DFT results

Crystal  System  Functional  Remark  Bader charge of N (ground state) [e]  Bader charge of N (with the core hole, counting its charge) [e]  Adsorbate's gain of Bader electrons with the core hole (which overstates the charge transfer)
NH₂/NH-terminated β-Si₃N₄(0001) with 6.0 NH₂ nm⁻² and 6.0 NH nm⁻²  N atom (in C6H23HfN6Ti; bonded to 2 H and Hf; accepting an H bond from N) of the adsorbed product of the step Hf-N-H* + Ti(NMe2)4 → Hf-N-Ti(NMe2)3* + HNMe2 (earlier: HfCl4 binds at N-H and loses Cl as HCl, then NH3 replaces the grafted group's Cl with NH2, releasing HCl (three times)), adsorbed at an areal density of 0.67/nm²  r2SCAN on r2SCAN+rVV10 geometries  the product may have lower forms  -1.37  -1.25  0.19